Simulation summary

| formula | space group | system | method | V/N [A^3/atom] |
|---|---|---|---|---|
| Sr2AsH | P4/mmm | -3% biaxial strain in the (001) plane | LDA | 24 |